Computed values

Crystal & Symmetry & Case & Functional & Result \\
\hline
tetragonal Li$_{5}$Mg$_{2}$Nb$_{5}$Ag$_{6}$Sn$_{2}$ & No. 123 & - & DFT-r2SCAN & magnetization M 0.00 Bohr magnetons per atom \\
SrPtO3 & Cmcm & temperature: 300 & Boltzmann equation in PET-MAD, on a structure that the potential relaxed and DFT didn't & off-diagonal share of the lattice thermal conductivity at room temperature in an MLIP-based BTE calculation 0.55 %; fractional four-phonon scattering rate Γ$_{4}$/Γ$_{tot}$ of heat-carrying phonons at room temperature from the Boltzmann transport equation (BTE) using an ML interatomic potential 6.0 %; thermal-conductivity-weighted median phonon mean free path at room temperature from the BTE with a machine-learning interatomic potential 62.9 nm; a-axis lattice thermal conductivity at room temperature (BTE, machine-learned potential) 47.43 W m⁻¹ K⁻¹; lattice contribution to the thermal conductivity along b at room temperature (Boltzmann transport, ML interatomic potential) 14.10 W m⁻¹ K⁻¹; MLIP-based BTE lattice thermal conductivity along c at room temperature 24.92 W m⁻¹ K⁻¹ \\
Zn2SbAs & P212121 & temperature: 300 & derived from AMSET without the carriers' screening of phonons (r2SCAN's bands fitted to HSE06's, with spin-orbit coupling), and from the phonons' Boltzmann equation (r2SCAN+rVV10) & ZT_max (n-type, T = 600 K, κ$_{ph}$ scaled from 300 K) 1.56 \\
ScCo2In & Fm-3m & - & DFT-r2SCAN & rigidity modulus 75 GPa; Young's modulus 181 GPa \\